1. gaseous WCl4(NCMe), name: (acetonitrile)tetrachlorotungsten: ωB97M-V//ωB97X-D3(BJ) (remark: not checked against measurements) electron affinity E(optimized neutral) − E(optimized anion) 1.91 eV
2. gaseous Ru(EtCp)(dmpd), name: (2,4-dimethylpentadienyl)(ethylcyclopentadienyl)ruthenium (DER): r2SCAN-D4//ωB97X-D3(BJ) (remark: not checked against measurements; the ion is at best metastable) AEA (anion rearranges) -0.38 eV, E(neutral) − E(anion) at the rearranged anion geometry 1.17 eV
3. gaseous AlEt2Cl, name: chlorodiethylaluminium: CCSD(T)//ωB97X-D3(BJ) (remark: not checked against measurements) electron affinity E(optimized neutral) − E(optimized anion) 0.44 eV, anion vertical electron detachment energy (VEDE) 1.35 eV
4. gaseous Hf(OMe)3(SMe), name: (methanethiolato)trimethoxohafnium: r2SCAN-D4//ωB97X-D3(BJ) (remark: not checked against measurements; the ion is at best metastable; a dipole-bound anion wouldn't show in this basis) electron affinity E(optimized neutral) − E(optimized anion) -0.26 eV